Simulation summary

crystal & case & functional & remark & energy of the transition state less that on the clean surface, both relative to the gas [eV] \\
\hline
reaction Ru(CH2CHCH2)2(cod)* → Ru(CH2CHCH2)(CH2CHCH)(cod)* + H* on Ru(0001) precovered with 7.5 CO per nm² & 1.59 nm² cell, cod: 1,5-cyclooctadiene & optB88-vdW//rev-vdW-DF2 & the same calculation in rev-vdW-DF2 missed its lab check on clean surfaces' barriers; the clean surface's value is doubtful & 0.25 \\